With vdW-DF2, we obtain for SiBr4 (silicon tetrabromide) (No. 121) (1 GPa) (remark: without LO-TO splitting) a top zone-centre optical mode of 423 cm⁻¹.
Calculations on Ga3CuSr (No. 107) with HSE06 yield a heat of formation of -0.4 eV per atom.
Calculations on orthorhombic mercuric oxide with LDA (remark: without LO-TO splitting) yield a top zone-centre optical mode of 578 cm⁻¹.
Calculations on Zr2Hf3S6Se4 (No. 156) with PET-OMat-S+D3(BJ) (machine-learned potential) yield a single-crystal elastic constant C44 of 15.08 GPa and a νH of 0.220.
With r²SCAN, we obtain for Zn2Y2Cu2As3P (Cm) (+2% biaxial strain in the (001) plane) an a-axis lattice constant of 15.36 Å, a b lattice parameter of 4.142 Å, a c-axis length of 6.993 Å, a mass density of 5.917 g/cm³, an average distance from each atom to its closest neighbor of 2.540 Å and a minimum distance from Y to its nearest neighbors of 2.850 Å.
Calculations on RuK2O2F (No. 164) with PBEsol yield a volume of 14 Å³/atom.
With GW (G0W0 from HSE06), we obtain for AlCdSbSe (No. 160) (ε_biax = -3% in the (0001) plane) a calculated smallest direct gap of 1.477 eV.
Calculations on AsTaO4 (No. 30) with r²SCAN yield a direction-averaged optical dielectric constant of 5.328 and an orientationally averaged refractive index in the long-wavelength limit of 2.308.
Calculations on Rb3OI (No. 221) with PET-MAD-S 1.6 (machine-learned potential) yield a longitudinal sound velocity vl (polycrystalline) of 3.003 km/s, an aggregate shear-wave velocity VS of 1.784 km/s and a ΘD (elastic) of 180.5 K.
With r²SCAN, we obtain for TiHf2N3 (No. 71) (remark: without LO-TO splitting) a top zone-centre optical mode of 577 cm⁻¹.
With MACE-MPA-0 (machine-learned potential), we obtain for Ag2BaO2 (No. 141) a lowest optical phonon frequency at Γ (imaginary shown as negative) of -50.65 cm⁻¹.
With mTASK, we obtain for Al3Ga2P2N3 (No. 160) a calculated band gap Eg of 0.0 eV.
Calculations on SnMgAg2Cl6 (No. 146) with PBEsol yield a calculated smallest direct gap of 2.975 eV.
With optB88-vdW, we obtain for ReWS3Te (No. 156) a calculated band gap Eg of 0.0 eV.
Calculations on AlCuPtAg (No. 47) with HSE06 yield a volume of 15 Å³/atom.
With rVV10, we obtain for HfMo4Se9Te (P3m1) a volume of 22 Å³/atom.